DFT results

r2SCAN+rVV10 gives C10H16Ag2I4N4 [P-1] a calculated least direct gap with spin-orbit coupling of 3.00 eV.
r²SCAN predicts that CaIrCu [#74] has a states at the Fermi level per eV per atom of its element (Ca 3d) of 0.28, a states at the Fermi level per eV per atom of its element (Ir 5d) of 0.81 and a states at the Fermi level per eV per atom of its element (Cu 3d) of 0.14.
r²SCAN gives La4Pd2Au5 [#10] a resistivity times mean free path along worst axis of 21.5 ×10⁻¹⁶ Ω m².
r²SCAN predicts that ZrAuZn [P-62m] has an electrons per atom (filled shells, Zr 4d) of 3.3, a band centre from the Fermi level (filled shells, Zr 4d) of -2.32 eV, an electrons per atom (filled shells, Au 5d) of 9.5, a band centre from the Fermi level (filled shells, Au 5d) of -5.56 eV, an electrons per atom (filled shells, Zn 3d) of 10 and a band centre from the Fermi level (filled shells, Zn 3d) of -7.40 eV.